As2Te3 (I2_13)
functional: r²SCAN
density: 3.09 g/cm³
energy above competing phases: 116 meV/atom
cohesive energy: 2.39 eV/atom
measured: As2Te3 (C2/m): cohesive energy 2.64 eV per atom (heats of formation); As2Te3 (monoclinic, C2/m): density 6 g/cm³ (single crystal, 293 K)

Ag3Sn6As (P4/nmm), ISPIN = 1
functional: r²SCAN
volume: 25 Å³ per atom